Calculated properties

compound	space group	case	method	result
HgCdTe<sub>2</sub>	Cm, no. 8	Cd vacancy, 2a site (0.75, 0, 0.25), most favorable growth conditions for the defect	r²SCAN+rVV10 with HSE06 band edges	midgap formation energy 1.09 eV
Ge<sub>5</sub>Si<sub>11</sub>	P1, no. 1	H interstitial	r²SCAN with HSE06 band edges	(-/+) transition level above the valence band 0.53 eV; (-/+) transition level below the conduction band 0.55 eV
Sc<sub>3</sub>Ni<sub>2</sub>RhSn<sub>3</sub>	P-62m, no. 189	(10-10) surface plane, Sn-terminated, with Ni beneath and, on the other side, ScRhSn-terminated, with Sn beneath	r²SCAN	mean surface energy γ 1.50 J m⁻²; isotropic part of the mean tensile surface stress 1.3 N/m
CaMg<sub>3</sub>SiN<sub>4</sub>	I4<sub>1</sub>/a, no. 88	(001) surface plane, Ca-terminated, with N beneath	r²SCAN	surface energy per unit area 1.6 J m⁻²
AGGS	I-4, no. 82	Ge-on-Ga antisite, growth conditions giving the lowest defect formation energy	r²SCAN with HSE06 band edges	midgap formation energy 0.34 eV
high-pressure monoclinic niobium trisulfide	-	(101) surface plane, S-terminated, with a half layer of S and NbS beneath	r²SCAN+rVV10	mean tensile surface stress (τ<sub>11</sub> + τ<sub>22</sub>)/2 0.4 N/m
CsBi<sub>2</sub>Br<sub>7</sub>	P-1, no. 2	(001) surface plane, Br-terminated, with Br and Bi beneath	r²SCAN+rVV10	surface energy per unit area 0.3 J m⁻²
Zr3GeO	Cmcm	neutral Ge vacancy, Ge-rich	r²SCAN	unrelaxed E<sub>form</sub> 4.00 eV; change in total magnetic moment 0.0 μ_B